crystal	space group	system	functional	remark	result
amorphous SiO2 surface at a coverage of 4.1 OH per nm²	-	Ta atom (bonded to 5 Cl, and to O of the surface) of intact adsorbed TaCl5, coverage 0.69 per nm²	r²SCAN+rVV10	one small patch, and a learned potential made the glass; the surface is metastable, as it has a lower form	d_min(Ta–Cl) 2.26 Å; longest Ta–Cl bond 2.41 Å; adsorbate–surface Ta–O bond length 2.24 Å; vertical distance above the highest heavy atom of the adsorbate-free surface 2.1 Å
reaction Ru(cymene)(chd)* + O* → Ru(chd)* + cyclo[C(CH(CH3)2)CH(O)CHC(CH3)CHCH]* on Ru(0001)	-	chd: 1,3-cyclohexadiene, cymene: p-cymene	r²SCAN+rVV10//rev-vdW-DF2	the same calculation in rev-vdW-DF2 missed its lab check; only an estimate, as no saddle converged	ETS − EIS, with the reactants adsorbed separately as the initial state 1.66 eV
reaction Ti(N(CH3)2)* + H* → Ti* + HN(CH3)2* on Si-terminated C54-TiSi2(111)	-	-	r²SCAN+rVV10//rev-vdW-DF2	the same calculation in rev-vdW-DF2 missed its lab check; only an estimate, as no saddle converged	ETS − EIS, with the reactants adsorbed separately as the initial state 1.22 eV
hydroxylated α-Al2O3(0001) surface with 15.3 bridging OH groups per nm²	-	C atom (in C13H17HfO; bonded to H, 2 C and Hf; C-C 1.41 to 1.42 Å, C-Hf 2.55 Å; one of 4 alike) of the adsorbed product of the step O-H* + Hf(MeCp)2Me(OMe) → O-Hf(MeCp)2(OMe)* + CH4, coverage 0.73 per nm²	r²SCAN on r²SCAN+rVV10 geometries	the product may have lower forms	ground-state Bader charge of C -0.17 e; Bader charge on C in the core-hole state, including the charge of the hole -1.29 e; extra electrons in the adsorbate's Bader volumes with the core hole relative to the ground state (overestimate of charge transfer) 0.15; initial-state C 1s CLS range over like atoms (max − min) 0.25 eV
(2×1)-reconstructed Si(100) surface with one Si–NH2 and one Si–H per dimer, all Si–NH2 on the same side of the row	-	surface N atom (bonded to 2 H and Si, and to Al of the adsorbate; donating an H bond to N; 0.1 Å below the adsorbate-free surface's top heavy atom) beside intact adsorbed AlMe2Cl, coverage 0.85 per nm²	r²SCAN on r²SCAN+rVV10 geometries	-	ground-state Bader charge of N -1.74 e; Bader charge on N in the core-hole state, including the charge of the hole -1.55 e
amorphous In-Ga-Zn oxide (In:Ga:Zn = 4:2:3)	-	Zn atom (neighbours O at 1.95, 1.95, 1.98 and 1.99 Å; nearest metal Zn at 2.75 Å; 3.22 Å from the defect) at an O vacancy (charge +2; the missing O was bonded to 1 In, 2 Ga and 1 Zn; nearest metals In at 2.2 Å, Ga at 2.2 Å, Ga at 2.4 Å, Zn at 3.1 Å and Ga at 3.2 Å)	LAK on r²SCAN geometries	such values missed their lab check; a learned potential made the glass; the structure isn't a minimum in HSE06	electric quadrupole interaction constant C_Q(⁶⁷Zn) 19.7 MHz; EFG tensor asymmetry 0.65
O at the Σ19 (116)[1-10] symmetric tilt grain boundary in bcc Mo	-	substituting for Mo 0.2 Å from the boundary plane, one solute atom per 0.61 nm²	DFT-r2SCAN	this method missed its lab check; the solute relaxes over 1 Å off that site	E_seg vs. interstitial solute in bulk Mo (E_seg < 0: segregation favored) -1.92 eV
non-crystalline InGaZnO4	-	Zn atom (bonded to 5 O; to 4 O without the defect; 3.92 Å from the defect) at interstitial H (charge -1; as a hydroxyl; nearest metals Zn at 2.4 Å, Zn at 2.4 Å, Zn at 2.5 Å, In at 2.7 Å and Ga at 2.8 Å)	LAK on r²SCAN geometries	such values missed their lab check; a learned potential made the glass; metals trap two of the electrons, and in HSE06 such forms are almost never as stable as charge +1; includes a lasting rearrangement of the glass	electric quadrupole interaction constant C_Q(⁶⁷Zn) 27.3 MHz
gas-phase reaction HfBr → Hf + Br	-	-	ωB97M-V//PBE0-D3(BJ)	not checked against measurements; spin-orbit coupling is treated only roughly	bond dissociation enthalpy at 298 K 386.8 kJ/mol; Gibbs free energy of reaction at 298 K and 1 bar 359 kJ/mol; Gibbs free energy of reaction at 500 K and 1 bar 340 kJ/mol; Gibbs free energy of reaction at 700 K and 1 bar 320 kJ/mol
SiC	F-43m	knocked-on carbon atom, bonded to 4 Si, 184-atom cell at 0 K, kicked about 3° off [110], 33° from pointing at a bonded neighbour, on a line that passes 0.2 Å from the C atom 3.1 Å ahead, one trajectory after a recoil of 24.8 eV	HSE06 on r²SCAN geometries	not checked against measurements	stored defect energy after relaxation 7.55 eV
freestanding (100)-oriented tetragonal ZrO2 (P42/nmc) thin film with a thickness of 8 cation layers	-	indexed on a 3.6 × 3.6 × 5.2 Å cell, at +1.5% biaxial strain, bare	r²SCAN+rVV10	the same calculation in HSE06 missed its lab check; it may have no barrier to the lower form; only metastable; the k-mesh can miss a band edge	IP (bulk VBM, average of both sides) 7.00 eV
halite-type Al0.83Sc0.17N with gadolinium replacing 4.17% of the host cations	-	stress-free, one quasi-random Al38Sc8Gd2N48 cell	DFT-r2SCAN	the same calculation in HSE06 missed its lab check; 4f levels left out	calculated electronic band gap (counting any defect levels) 1.98 eV
Mo_Ni defect 4.2 Å beneath the Al/Ni-terminated (110) surface of NiAl	-	-	rev-vdW-DF2	this method missed its lab check on pure metals	Mo_Ni defect formation energy (μ_Mo from solid Mo, μ_Ni from ferromagnetic bulk Ni) 1.75 eV
freestanding (101)-oriented tetragonal HfO2 (P42/nmc) thin film with a thickness of 3 cation layers	-	indexed on a 3.6 × 3.6 × 5.2 Å cell, bare	r²SCAN+rVV10	not checked against measurements	average bond length in cation layer 1 from the surface (averaged over both surfaces) 2.157 Å; average bond length in cation layer 2 from the surface (averaged over both surfaces) 2.152 Å
bare W(110) surface	-	reaction AlMe2(OiPr) → AlC4H10O* + CH3* (AlMe2(OiPr) = isopropoxodimethylaluminium) at a full inhibitor layer of aniline (bound by aniline → C6H6N* + ½ H2; 2.0 per nm²), less one molecule per cell,, 1.48 nm² cell, gas at 10 Pa	transition-state theory on rev-vdW-DF2//r²SCAN+rVV10	not checked against measurements; from a constrained structure, not a true saddle; the product can fall back, so it assumes a further step that takes 1 s; with estimated vibrations	log₁₀ of the net reaction rate per surface site (s⁻¹) at 150 °C, side reactions ignored 4.3; log₁₀ of the net reaction rate per surface site (s⁻¹) at 250 °C, side reactions ignored 4.1; log₁₀ of the net reaction rate per surface site (s⁻¹) at 350 °C, side reactions ignored 3.7
amorphous In-Ga-Zn oxide (In:Ga:Zn = 3:2:1)	-	O atom (bonded to 4 In at 2.06 to 2.18 Å), defect-free, quenched sample 1	DFT-r2SCAN	such values missed their lab check; a learned potential made the glass	¹⁷O NMR quadrupolar coupling parameter C_Q -2.10 MHz; EFG tensor asymmetry 0.83
post-reaction complex for the gas-phase ligand metathesis GaF3 + AlH(CH3)2 → GaHF2 + Al(CH3)2F	-	singlet	r²SCAN-D4//ωB97X-D3(BJ)	not checked against measurements	ΔH_298 with respect to the isolated reactants -328.4 kJ/mol
the gas-phase ion-pair formation e⁻ + SeOF4 → SeF4⁺ + O⁻ + e⁻	-	-	B2GP-PLYP-D3(BJ)//ωB97X-D3(BJ)	not checked against measurements	thermodynamic threshold energy at 0 K 12.86 eV
cleavage of the Sn–O bond by aqueous F⁻ in the Sn(OH)3-OSn(OH)3 cluster model of SnO2	-	3 further explicit waters, etchant at 1 mol/L, a path on which the metal first binds the new group	LC-ωPBE-D3(BJ)/SMD//B3LYP-D4	this method missed its lab check; the change with temperature is unreliable; another path, with a much lower barrier, may be taken instead; the metal has fewer neighbors than in many solids, so may react far more easily than its film; the metal may hold too few waters; ωB97M-V's barriers on metals are below measured ones; forms with a further bridge, which can be much lower, were left out	lg(k/s⁻¹) per bond from Eyring theory at 80 °C and c(etchant) = 1 mol/L 7.0
gaseous CoCp(CO)(NMe3)	-	-	PBE0-D3(BJ)	a ground state's spin is unsure	permanent electric dipole moment 4.35 D; orbital energy of the HOMO -4.87 eV; calculated HOMO–LUMO gap 4.13 eV; zero point energy 562.0 kJ/mol; standard-state entropy at 298 K 502 J/(mol K); harmonic frequency of the mode with the highest IR intensity 2070 1/cm
Ne–W pair (neutral atoms, isolated)	-	lowest electronic state found, relative to the separate atoms	scalar-relativistic PBE0	not checked against measurements; lacks spin-orbit coupling, which matters here	E_int at R = 1.4 Å 13.87 eV; E_int at R = 1.5 Å 8.914 eV; E_int at R = 1.6 Å 5.843 eV; E_int at R = 1.8 Å 2.831 eV; E_int at R = 2 Å 1.680 eV; E_int at R = 2.2 Å 0.889 eV
gas-phase dissociative ionization e⁻ + In(NMe2) → In + NMe2⁺ + 2 e⁻	-	-	B2GP-PLYP-D3(BJ)//ωB97X-D3(BJ)	not checked against measurements; a ground state's spin is unsure; the ion is taken intact, though it has a lower isomer	thermodynamic threshold energy at 0 K 11.37 eV
HBr adsorbed on fluorinated anatase TiO2(101), with 5.2 terminal F and 5.2 bridging F per nm²	-	coverage 0.86 per nm², intact	r²SCAN+rVV10	not checked against measurements	adsorption energy, negative when adsorption is favourable -0.21 eV
gaseous n-Si4H10	-	name: tetrasilane	binary-encounter-Bethe (BEB) theory on Hartree-Fock orbitals with an ωB97M-V threshold	not checked against measurements	Maxwellian electron-impact ionization rate coefficient at Te = 2 eV 4.6e-16 m³/s; Maxwellian electron-impact ionization rate coefficient at Te = 3 eV 3.9e-15 m³/s; Maxwellian electron-impact ionization rate coefficient at Te = 5 eV 2.6e-14 m³/s; Maxwellian electron-impact ionization rate coefficient at Te = 10 eV 1.3e-13 m³/s